First-principles data

rev-vdW-DF2 run on the reaction Si2Cl6* → SiCl2SiCl3* + Cl* on Si-terminated CoSi2(111) precovered with 1.3 iPr-amd per nm², 1.49 nm² cell, iPr-amd: N,N'-diisopropylacetamidinate (remark: this method missed its lab check on clean surfaces' barriers; the clean surface's cell may differ in width) finished: coverage-induced shift of the transition-state energy from its clean-surface value, both relative to the gas phase = -0.27 eV
HSE06 ΔSCF run on amorphous InGaZnO₄ with an amorphous SiO₂ overlayer (model #2), O atom (bonded to 1 Si at 1.60 Å and 1 In at 2.08 Å with an angle of 135°; 2.4 Å from the defect's centre; 0.7 Å into the amorphous SiO2 from the interface) at interstitial H (charge +1; 0.6 Å into the amorphous InGaZnO4 from the interface) in a stack (remark: atoms' shifts narrowly missed their lab check; one small model of the interface; atoms move off their sites; includes this model's interface dipole) finished: O 1s XPS peak shift toward higher binding energy from the average position inside the amorphous InGaZnO₄ before the defect is introduced = 1.32 eV
PBEsol ΔSCF on HSE06 geometries run on a-SiO₂/(2̄01) β-Ga₂O₃ heterostructure, Si atom (bonded to 4 O at 1.57 to 1.79 Å; 3.3 Å from the defect's centre; 3.6 Å into the amorphous SiO2 from the interface) at an O vacancy (charge +2; 1.3 Å into the amorphous SiO2 from the interface) in a stack (remark: atoms' shifts narrowly missed their lab check; one small model of the interface; includes a wider rearrangement of the stack; atoms move off their sites; the frozen core made Si's shifts 12% too large in test molecules) finished: Si 2p XPS peak shift toward higher binding energy from the average position inside the amorphous SiO₂ before the defect is introduced = 1.26 eV, initial-state component of the Si 2p binding-energy shift, referenced to the average peak position inside the pristine a-SiO₂ = 1.30 eV, total minus initial-state Si 2p BE shift, both measured from the mean line inside the amorphous SiO₂ with the defect absent = -0.04 eV
r2SCAN ΔSCF on r2SCAN+rVV10 geometries run on α-cristobalite SiO2(101) with 4.9 F per nm², C atom (bonded to H, O and 2 C) of intact adsorbed AlMe2(OiPr), coverage 0.61 per nm² (remark: its lab check passed, but had no case like this) finished: C 1s binding energy (referenced to the vacuum level of the adsorbate-free surface, calibrated to one measured line) = 293.27 eV
harmonic transition-state theory on rev-vdW-DF2 run on elementary step H₂O* → OH* + H* on the Si termination of tetragonal WSi₂(112) at 14.5 nm⁻² O precoverage, 1.24 nm² cell (remark: this method missed its lab check on clean surfaces' barriers; the surface itself rearranges; the layer rearranges into a lower form than its reference; the layer rearranges into a higher form than its reference, and a lower one may exist; the layer has a lower arrangement that the search missed; may include a further rebuilding of the surface; only an estimate, as no saddle converged) finished: common logarithm of the rate constant of the back reaction in s⁻¹ per site, at 300 °C and unit coverages = -7.9
binary-encounter-Bethe (BEB) theory on Hartree-Fock orbitals with an ωB97M-V threshold run on gaseous Fe(CO)3(py), name: tricarbonyl(pyridine)iron (remark: not checked against measurements) finished: k_ion (Maxwellian electrons, k_BT = 2 eV) = 1.1e-15 m³/s, k_ion (Maxwellian electrons, k_BT = 3 eV) = 5.5e-15 m³/s, k_ion (Maxwellian electrons, k_BT = 5 eV) = 2.7e-14 m³/s, k_ion (Maxwellian electrons, k_BT = 10 eV) = 1.3e-13 m³/s
r2SCAN on r2SCAN+rVV10 geometries run on a-Al₃O₃N, reaction Al-O + H2 → Al-H + H-O of one molecule with one Al-O bond, at one 1.74 Å bond picked for a low transition state, with the attacked Al bonded to 3 O and 1 N, and the leaving O to 3 Al at angles of 117° and 126° to the bond (remark: not checked against measurements; a learned potential made the glass; the search is unsure in glasses with a metal) finished: pre-reactive complex energy relative to the separated reactants (free molecule and empty glass) = 0.70 eV
r2SCAN on HSE06 geometries run on α-Al2O3 (R-3c), C on Al's site next to Zn on Al's site, charge +1, spin 1/2, about C1 symmetry, nucleus: O with 4 Al at 1.84 to 1.98 Å, 2.63 Å from the atom with the most spin finished: ¹⁷O quadrupolar coupling constant C_Q = 2.08 MHz, N↑ − N↓ in the atom's Voronoi cell = 0.018 electrons
r2SCAN ΔSCF on r2SCAN+rVV10 geometries run on hydroxylated monoclinic HfO2(-111), with 2.3 terminal OH and 2.3 bridging OH per nm², Si atom (bonded to F and 3 C) of intact adsorbed SiMe3F, coverage 0.76 per nm² (remark: not checked against measurements; at best metastable, as a reacted form is lower) finished: core-level Si 2p3/2 binding-energy shift (relative to Si bonded to F and 3 C in gaseous SiMe3F) = 0.04 eV, initial-state part of the Si 2p3/2 shift (relative to Si bonded to F and 3 C in gaseous SiMe3F) = 1.10 eV, final-state (screening) part of the Si 2p3/2 shift (relative to Si bonded to F and 3 C in gaseous SiMe3F) = -1.06 eV
transition-state theory with Eckart tunneling on ωB97M-V//ωB97X-D3(BJ) run on gas-phase formation of Ti(CH₃CH₂O)F₃ and HF from TiF₄ and CH₃CH₂OH by protonolysis (remark: this method missed its lab check on rates) finished: common logarithm of the limiting high-pressure reaction probability per collision at 100 °C = -7.2, common logarithm of the limiting high-pressure reaction probability per collision at 200 °C = -6.8, common logarithm of the limiting high-pressure reaction probability per collision at 300 °C = -6.5, common logarithm of the limiting high-pressure reaction probability per collision at 400 °C = -6.3
r2SCAN ΔSCF run on 4H-SiC (P6₃mc), Mg substitutional on Si paired with O in an interstitial position, 4H polytype, charge 0, on the C site with 4 Si at 1.88 to 1.90 Å and the Si site with 4 C at 1.88 to 1.89 Å, atom: Mg with 1 O at 1.97 Å and 4 C at 2.03 to 2.41 Å, part of the defect (remark: such values missed their lab check, which had only other elements; the frozen core may make Mg's shifts 10 to 20% too large) finished: ΔE_B(Mg 2p) relative to Mg_Si (q = -2) = 1.66 eV, initial-state contribution to the Mg 2p core-level shift relative to substitutional Mg on the Si site in charge state -2 = 1.63 eV, final-state contribution to the Mg 2p core-level shift relative to Mg on the Si site in charge state -2 = 0.03 eV
BEEF-vdW on rev-vdW-DF2 geometries run on bare MgO(100), ordered monolayer of the alcohol C10H5F17O (R-OH → RO* + H*, R = 1H,1H,2H,2H-perfluorodecyl, H* on a surface anion), 3.79 molecules per nm², 2 per cell (remark: this kind of calculation missed its lab check; such changes were mostly too negative; protons moved, so the layer isn't quite the equation's product) finished: work function change upon coating (vacuum level shift, no band bending) = 1.25 eV
ωB97M-V//ωB97X-D3(BJ) run on the gas-phase dissociation AsH(NEt2)2⁺ → As(NEt2)2⁺ + H (remark: not checked against measurements) finished: 0 K dissociation energy = 1.37 eV
r²SCAN run on Zn₂SnO₄ (P₄₁₂₂) with 12.5% of the Zn sites occupied by Mo (3.1×10²¹ cm⁻³), periodic array of neutral dopants, site beside 6 O, at the undoped r2SCAN lattice, site symmetry 2 (remark: not checked against measurements) finished: mean bond distance between the molybdenum atom and its first neighbours = 2.117 Å, shortest bond length around Mo = 2.094 Å, longest bond distance from Mo to its first coordination shell = 2.144 Å, displacement Δr of Mo relative to the host lattice site = 0.06 Å, net magnetic moment per dopant = 3 Bohr magnetons, avg. NN bond length of the replaced host atom (undoped) = 2.123 Å
G0W0@ωB97X-D3(BJ)//ωB97X-D3(BJ) run on gaseous Rh(EtCp)2, name: bis(ethylcyclopentadienyl)rhodium (remark: not checked against measurements) finished: IE of occupied level 19, numbered from the top with degenerate levels merged = 14.4 eV, IE of occupied level 20, numbered from the top with degenerate levels merged = 15.1 eV, IE of occupied level 21, numbered from the top with degenerate levels merged = 15.6 eV, IE of occupied level 22, numbered from the top with degenerate levels merged = 16.6 eV, IE of occupied level 23, numbered from the top with degenerate levels merged = 17.4 eV, IE of occupied level 24, numbered from the top with degenerate levels merged = 17.8 eV
transition-state theory on PBEsol run on single osmium adatom supported on monolayer ZrS₂ in the 1T phase (remark: the same calculation in r2SCAN+rVV10 missed its lab check on barriers; assumes that the spin changes freely along the path; the prefactor is assumed, and may be tenfold off) finished: site-to-site jump frequency per path along the easiest direction at 25 °C = 3.9 s⁻¹, site-to-site jump frequency per path along the easiest direction at 100 °C = 1400 s⁻¹, site-to-site jump frequency per path along the easiest direction at 250 °C = 1.2e+06 s⁻¹, site-to-site jump frequency per path along the easiest direction at 400 °C = 5.5e+07 s⁻¹
harmonic transition-state theory on rev-vdW-DF2 run on the reaction Ir(CH2CHCH2)(CO)3* → Ir(CH2CHCH)(CO)3* + H* on Ir(111) precovered with 3.1 CH2CHCH2 per nm², 1.61 nm² cell (remark: this method missed its lab check on clean surfaces' barriers; a bond is so stretched that an adsorbate may be little more than its pieces; a ligand is bound by another atom than usual; the barrier may be far too high, as the path may not begin at the reactant's lowest pose; may be too fast, as any rise to the separated fragments isn't counted) finished: decadic logarithm of the forward rate coefficient in s⁻¹ at 200 °C = 6.4, decadic logarithm of the forward rate coefficient in s⁻¹ at 300 °C = 7.7, decadic logarithm of the forward rate coefficient in s⁻¹ at 400 °C = 8.6
r2SCAN + T-matrix and Boltzmann transport run on wurtzite GaN (P6₃mc), B substitutional on N, charge -1, 1 unpaired electron, no free-carrier scattering, 1e20 defects/cm³ (remark: this method missed its lab check on dopants that give free carriers; the defect's scattering is probably a little low; leaves out scattering by the defect's spin or reorientation; the change in the bonds probably reaches beyond the atoms calculated) finished: average inverse phonon lifetime due to defects at 1 THz = 0.44 ns⁻¹, average inverse phonon lifetime due to defects at 1.5 THz = 2.5 ns⁻¹, average inverse phonon lifetime due to defects at 2 THz = 9.0 ns⁻¹, average inverse phonon lifetime due to defects at 3 THz = 60 ns⁻¹, average inverse phonon lifetime due to defects at 4 THz = 70 ns⁻¹, average inverse phonon lifetime due to defects at 6 THz = 40 ns⁻¹
rev-vdW-DF2 run on reaction MoCl* → Mo* + Cl* on Si-terminated Mo₃Si(110) precovered with 5.9 O per nm², 1.35 nm² cell (remark: this method puts whole depositions too far uphill; the layer rearranges into a higher form than its reference, and a lower one may exist) finished: reaction energy with each species adsorbed separately = 0.72 eV
PBEsol on HSE06 geometries run on beta-Si3N4 (P63/m), Hf on Si's site next to Si on N's site, charge -2, spin 1/2, on the N site with 3 Si at a mean 1.74 Å, about C1 symmetry, nucleus: Si with 3 N at 1.78 to 1.83 Å and 1 Si at 2.39 Å, 2.39 Å from the atom with the most spin (remark: the isotropic part lacks core polarization) finished: ²⁹Si isotropic hyperfine coupling constant = -14.1 MHz, b(²⁹Si) (A∥ = a + 2b) = -11.7 MHz
r²SCAN run on ZrN (Fm3̄m), in shear on (110) along [001], other stresses relaxed (remark: past the first instability in r2SCAN) finished: min. Zr-N distance at max. stress (neighbors defined at zero strain) = 2.24 Å, longest Zr-N distance at maximum stress among pairs that are neighbours in the undeformed lattice = 2.44 Å
r²SCAN run on VSi₂ (P6₂22), He at a vacancy trap on the V sublattice, He next to 10 Si and 4 V, including the vacancy's formation, He taken from He gas, removed V referred to the pure element (remark: not checked against measurements) finished: E_sol (no ZPE) = 4.77 eV, heat of solution with zero-point correction = 4.88 eV
HSE06-D3(BJ)//r2SCAN+rVV10 run on clean GaP(110) surface, reaction PH2C(CH3)3(g) → PHC(CH3)3* + H* (dissociative adsorption; PHC(CH3)3 goes to the Ga atom and H to the P atom) at two bonded surface atoms (bare Ga and bare P), 1.25 nm² cell (remark: its k-points omit Γ, so the gap may be too wide) finished: theoretical E_gap (thin slab, incl. surface states, before reaction) = 2.34 eV, ε_HOMO of the starting slab relative to the vacuum level = -6.03 eV, slab LUMO energy relative to vacuum before the reaction step = -3.69 eV, theoretical thin-slab E_g at the TS including surface states = 2.38 eV, theoretical electronic gap of the thin slab model with its surface states after reaction and before any product desorbs = 2.31 eV
r2SCAN+rVV10 run on W(110) with a (2×1) half-layer of O in threefold hollows, band of the symmetric C-H stretch of CH3 bonded to Si (3 modes per cell) at the reacting site after the step SiMe3(NMe2) → SiMe3* + NMe2*, 1.1 nm² cell (remark: such values missed their lab check in r2SCAN+rVV10; the product may have lower forms) finished: harmonic wave number of the lowest-energy mode in the band = 2998 cm⁻¹, highest harmonic frequency in the band = 3018 cm⁻¹